Simulation summary

amorphous InGaZnO₄ with a surface OH concentration of 6.9 per nm², reaction O-SiH3* + H2O → O-SiH2(OH)* + H2 (co-reactant's ligand exchange; following O-H* + SiH3(NiPr2) → O-SiH3* + HNiPr2; the grafted Si is bonded to one O of the surface), in-plane supercell area 1.16 nm² by transition-state theory on r2SCAN+rVV10 (remark: this method missed its lab check on barriers; a higher saddle may lie on the way; one patch of a glass that a learned potential made; the barrier may be largely the molecule's release from another site) => common logarithm of the rate constant in s⁻¹ for the adsorbed reactant to cross the barrier at 400 °C 2.3